## FeNaSb₂O₆ (space group R3, #146)
r²SCAN results
remark: not the ground state; doubtful: two programs disagree under PBEsol
CBM effective mass: 1.25 m0

## Sn5SSe9 (space group P3m1)
HISS+SOC results
calculated smallest direct gap: 1.769 eV

## Hf₂BAs (space group Cmcm, #63)
LDA results
remark: doubtful: it includes the strain energy of another functional's geometry
formation energy per atom: -0.82 eV atom⁻¹

## TiSi3O8 (space group P2/m)
r²SCAN results
volume per atom: 8.4 Å³/atom

## La₂Te₂HF (space group P6̄m2, #187)
GGA-PBEsol results
remark: doubtful: two programs disagree under PBEsol
hole effective mass mh* harmonically averaged over directions: 0.594 m0

## NiPt₂HfGe₂ (space group P4̄m2, #115)
MACE-MPA-0 (machine-learned potential) results
remark: without LO-TO splitting
ω_max(Γ): 181 cm-1

## monoclinic Pt₃Si
r²SCAN results
volume per atom: 14.9 Å³/atom

## CoSc₂CGe (space group C2/m, #12)
HSE results
volume per atom: 14.1 Å³/atom